Calculated properties

Compound & Space group & System & Method & Remark & Result & experiment \\
\hline
C7H7NO3Se & #2 & - & rVV10 & doubtful & harmonic mean of the directional hole effective masses 3.574 m_0 & - \\
tin(II) sulfide (SnS) & #11 & - & rev-vdW-DF2 & - & harmonic mean of the directional hole effective masses 0.134 m_0 & SnS (orthorhombic, Pnma): hole mass 0.95 m_e (density-of-states) \\
As4S2TeSeCl4 & #8 & - & rev-vdW-DF2 & doubtful: it relaxed to a cell whose proportions differ from the given one's by over 8% & harmonic mean of the directional hole effective masses 1.135 m_0 & - \\
ordered Mg0.25Zn0.75Te & #115 & - & LDA & - & harmonic mean of the directional hole effective masses 0.233 m_0 & - \\
Sc2In3YN6 & P3m1 & - & r2SCAN & doubtful & harmonic mean of the directional hole effective masses 0.459 m_0 & - \\
Ba5Sb2OS & #123 & - & PBEsol & - & harmonic mean of the directional hole effective masses 0.209 m_0; Voigt–Reuss–Hill shear modulus 22.02 GPa; VRH-averaged elastic modulus E 55.53 GPa; c11 73.89 GPa; c12 19.51 GPa & - \\
α-tetrathiafulvalene (C6H4S4) & #14 & +1.5% biaxial strain parallel to (001), zero out-of-plane strain & rVV10 & - & harmonic mean of the directional hole effective masses 2.272 m_0 & - \\
K2ScInO4 & #187 & -1% (0001) biaxial strain & PBEsol & - & harmonic mean of the directional hole effective masses 1.224 m_0; strain energy E_s 2.510 meV/atom; mean in-plane stress σ_∥ (positive = tensile) -2.648 GPa & - \\
ordered Ba0.75Ca0.25S & #123 & - & r2SCAN & doubtful & harmonic mean of the directional hole effective masses 0.631 m_0 & - \\
Au2N2C2SO & #6 & at the lattice parameters of Ag2N2C2SO & HSE06+D3(BJ) & doubtful & harmonic mean of the directional hole effective masses 0.978 m_0 & - \\
defect chalcopyrite mercury gallium selenide & - & - & r2SCAN & - & harmonic mean of the directional hole effective masses 0.294 m_0 & - \\
Ag2GeS3 & Cc & - & PBEsol & doubtful: the gap is so narrow that the bands may be inverted & harmonic mean of the directional hole effective masses 0.210 m_0 & - \\
ordered PbS0.8Se0.2 & #87 & - & r2SCAN & - & harmonic mean of the directional hole effective masses 0.148 m_0; Voigt–Reuss–Hill shear modulus 31.11 GPa; VRH-averaged elastic modulus E 78.84 GPa; c11 121.3 GPa; c12 31.18 GPa & - \\
SnGa4O7 & #7 & - & PBEsol & doubtful & harmonic mean of the directional hole effective masses 2.301 m_0 & - \\
Ba2Bi2O7 & #12 & - & PBEsol & doubtful & harmonic mean of the directional hole effective masses 2.343 m_0 & - \\
ZnGa2S2TeSe & #1 & - & PBEsol+D3(BJ) & - & harmonic mean of the directional hole effective masses 0.336 m_0 & - \\
ZnAc2O4 & #139 & - & PBEsol & - & harmonic mean of the directional hole effective masses 0.681 m_0 & - \\
CIN & #160 & - & r2SCAN+D3(BJ) & - & harmonic mean of the directional hole effective masses 2.353 m_0 & - \\
CsYHgSe3 & #63 & -0.75% axial strain in the [010] direction & vdW-DF-C09 & - & harmonic mean of the directional hole effective masses 0.440 m_0 & - \\
hexagonal lanthana & #164 & +1.5% shear, axes [1-100] and [0001] & TASK & doubtful & harmonic mean of the directional hole effective masses 2.009 m_0 & - \\
graţianite (MnBi2S4) & - & magnetic ordering: ferromagnetic & WC & - & harmonic mean of the directional hole effective masses 0.504 m_0; maximum local spin moment 4.489 Bohr magnetons & - \\
SnCl2F & #139 & at 2 GPa & PBEsol & doubtful & harmonic mean of the directional hole effective masses 0.438 m_0 & - \\
orthorhombic iodine & - & - & rev-vdW-DF2 & doubtful & harmonic mean of the directional hole effective masses 0.228 m_0 & - \\
KAu2P & #122 & +1.5% (001) biaxial strain & r2SCAN & - & harmonic mean of the directional hole effective masses 0.386 m_0; strain energy E_s 0.861 meV/atom; mean in-plane stress σ_∥ (positive = tensile) 0.322 GPa & - \\